First-principles data

compound & space group & case & method & ε(0) \\
\hline
YTiNO2 & I212121 & - & r2SCAN+D3(BJ)-ATM & 115.0 \\
CdZn3Te4 & P-4m2 & +1.6% biaxial strain in the (001) plane, other dimensions held & r2SCAN & 11.2 \\
GaAlWO6 & P-31c & - & PBEsol & 31.3 \\
SrZn2F6 & P-31m & +1% uniaxial strain along [1-100] & PBEsol & 7.9 \\